* gas-phase ion-pair formation e⁻ + SnH3(NHtBu) → SnH3⁻ + NHtBu⁺ (rearranged) + e⁻: ωB97M-V//ωB97X-D3(BJ) (remark: not checked against measurements) thermochemical threshold energy at 0 K 5.93 eV
* gas-phase dissociative electron attachment e⁻ + SnMe3(NMe2) → SnMe2(NMe2)⁻ + CH3: B2GP-PLYP-D3(BJ)//ωB97X-D3(BJ) (remark: not checked against measurements) thermochemical threshold energy at 0 K 1.06 eV
* the gas-phase dissociative electron attachment e⁻ + Te(tBu)F → Te(tBu) + F⁻: PBE0-D3(BJ)//ωB97X-D3(BJ) (remark: not checked against measurements) thermochemical threshold energy at 0 K 0.30 eV
* the gas-phase dissociative ionization e⁻ + GeHBr3 → GeHBr2⁺ + Br + 2 e⁻: PBE0-D3(BJ)//ωB97X-D3(BJ) (remark: not checked against measurements) thermochemical threshold energy at 0 K 11.22 eV